DFT results

DFT-r2SCAN gives Hf3N4 (Pnma) a formation enthalpy of -1.80 eV per atom.
DFT-r2SCAN predicts that Sr3CaH6F2 (Pm) has a formation enthalpy of -1.54 eV per atom.
DFT-r2SCAN predicts that Cu2ZrO3 (Cm) has a formation enthalpy of -2.01 eV per atom.
DFT-r2SCAN predicts that GaMoO4 (I41/a) has a formation enthalpy of -1.97 eV per atom.
As measured, NbO2 (deformed rutile, I41/a) has a formation enthalpy of -187.8 kcal/mol (298.15 K, third-law analysis of data at 1100-1300 K, equilibrium with Nb). DFT-r2SCAN gives NbO2 (I41/a) a formation enthalpy of -2.79 eV per atom.
r²SCAN+U predicts that CuNi2PtO5 (Cmcm) has a formation enthalpy of -0.80 eV per atom.
Measurements on MnAs (hexagonal, P63/mmc) find a formation enthalpy of -57 kJ/mol (298 K). DFT-r2SCAN gives MnAs (P4/nmm) a formation enthalpy of -0.18 eV per atom.
r²SCAN+rVV10 predicts that K3CaY3Te7 (R3m) has a formation enthalpy of -1.66 eV per atom.
DFT-r2SCAN predicts that AlGeBi (Cc) has a formation enthalpy of 0.06 eV per atom.
DFT-PBEsol gives Cr3GeC (Cmcm) a formation enthalpy of -0.13 eV per atom.
r²SCAN+rVV10 gives Th3OsH4O4 (P4/mmm) a formation enthalpy of -2.30 eV per atom.
DFT-r2SCAN gives SrBeSi5 (Cmc21) a formation enthalpy of -0.10 eV per atom.
r²SCAN+rVV10 predicts that MgBeSe2 (Pna21) has a formation enthalpy of -1.16 eV per atom.
r²SCAN+rVV10 predicts that Ti(CO3)2 (R-3) has a formation enthalpy of -2.00 eV per atom.
DFT-HSE06 predicts that NaBa3Ge5 (Fdd2) has a formation enthalpy of -0.46 eV per atom.
Measurements on V2O4 (α, P21/c) find a formation enthalpy of -341.1 kcal/mol, or -2.465 eV/atom (298 K). DFT-r2SCAN gives VO2 (Pbcn) a formation enthalpy of -2.63 eV per atom.